gas-phase dissociative electron attachment e⁻ + tBuOH → CH3C(CH2)(CH3)OH⁻ + H, parent molecule: tert-butanol / PBE0-D3(BJ)//ωB97X-D3(BJ) (remark: not checked against measurements) / thermochemical threshold at 0 K 3.70 eV